* Tl2Zn3S4 in P-4m2, (001) surface: band alignment in G0W0 (on r2SCAN's bands) ionisation energy by G0W0 4.79 eV, electron affinity by G0W0 at the most stable face 2.92 eV
* (100) cristobalite-type boron arsenate surface: band alignment in G0W0 (on r2SCAN's bands) ionisation energy by G0W0 12.16 eV, electron affinity by G0W0 at the most stable face 3.87 eV
* (01-12) HgZnPo2O6 surface in R3: band alignment in G0W0 (on r2SCAN's bands) ionisation energy by G0W0 6.14 eV, electron affinity by G0W0 at the most stable face 2.68 eV
* (100) defect chalcopyrite cadmium gallium selenide surface: band alignment in G0W0 (on r2SCAN's bands) ionisation energy by G0W0 7.58 eV, electron affinity by G0W0 at the most stable face 5.02 eV
* (001) HfNAt surface in Pmmn: band alignment in G0W0 (on r2SCAN's bands) ionisation energy by G0W0 6.22 eV, electron affinity by G0W0 at the most stable face 3.65 eV
* ZnS (zinc sulphide) in P4/nmm, (001) slab: band alignment in G0W0 (on r2SCAN's bands) ionisation energy by G0W0 7.31 eV, electron affinity by G0W0 at the most stable face 3.90 eV [experiment: ZnS (cubic, F-43m): electron affinity = 3.9 eV (298 K); ZnS (phase not stated): ionisation energy = 7.5 eV (photothreshold)]
* Be2PoTe in Pmc21, (010) surface: band alignment in G0W0 (on r2SCAN's bands) ionisation energy by G0W0 5.85 eV, electron affinity by G0W0 at the most stable face 3.02 eV
* ZrNF (zirconium nitride fluoride) in P2_1/c, (100) slab: band alignment in G0W0 (on r2SCAN's bands) ionisation energy by G0W0 6.49 eV, electron affinity by G0W0 at the most stable face 2.98 eV
* Bi2ZnTiO6 (bismuth zinc titanate) in I4mm, (110) slab: band alignment in G0W0 (on r2SCAN's bands) ionisation energy by G0W0 6.21 eV, electron affinity by G0W0 at the most stable face 3.45 eV
* (110) PbBiVO5 surface in C2/m: band alignment in G0W0 (on r2SCAN's bands) ionisation energy by G0W0 6.59 eV, electron affinity by G0W0 at the most stable face 2.63 eV
* (100) SnTeO5 surface in P2_1/c: band alignment in G0W0 (on r2SCAN's bands) ionisation energy by G0W0 9.34 eV, electron affinity by G0W0 6.58 eV
* (100) Pb3Mg4TiO12 surface in P1: band alignment in G0W0 (on r2SCAN's bands) ionisation energy by G0W0 8.53 eV, electron affinity by G0W0 at the most stable face 5.56 eV